Simulation summary

barium strontium rhenium oxide BaSrRe$_2$O$_6$ (space group Fm$\bar{3}$m) / HSE06 / calculated minimum direct band gap: 2.83 eV / D$_{calc}$: 8.97 g/cm3 / decomposition energy (negative if stable): 41 meV per atom